{"formula": "the reactant complex of the gas-phase ligand exchange TaH2(CH3O)3 + AlH3 → TaH3(CH3O)2 + AlH2(CH3O)", "case": "singlet", "xc": "ωB97X-D3(BJ)", "Al-O distance (bond that the reaction forms) [Å]": 3.36, "Al-O Mayer bond order (bond that the reaction forms)": 0.00}